{"compound": "Be4SiC3N8", "space_group": "C2", "method": "r2SCAN", "remark": "doubtful: the cell and its end members may not have kept one structure", "energy of mixing ΔE_mix (reference states: BeCN2 and BeSiN2, both in space group I-42d) [meV atom⁻¹]": 224.3}
{"compound": "Be4Si3CN8", "space_group": "C2", "method": "HSE06", "remark": "doubtful: it includes the strain energy of another functional's geometry", "energy of mixing ΔE_mix (reference states: BeCN2 and BeSiN2, both in space group I-42d) [meV atom⁻¹]": 116.6}